Simulation summary

SCAN run on LiBiO3 in R-3c, -3% biaxial strain in the (0001) plane (remark: doubtful) finished: m_h* (harmonic average over directions) = 2.595 m₀
GGA-PBE run on CaPbSn2O6 in P4/mmm (remark: doubtful) finished: m_h* (harmonic average over directions) = 1.237 m₀
GGA-PBEsol run on Mg2Cd4Se3Te3 in P3m1, uniaxial strain ∥ [11-20]: -2.4%, transverse dimensions constant finished: m_h* (harmonic average over directions) = 0.228 m₀, strain energy E_s = 3.932 meV atom⁻¹, axial stress under uniaxial loading (tensile positive) = -1.601 GPa
PW91 run on barium strontium hafnium oxide BaSrHf2O6 in P4/mmm (remark: doubtful) finished: m_h* (harmonic average over directions) = 1.244 m₀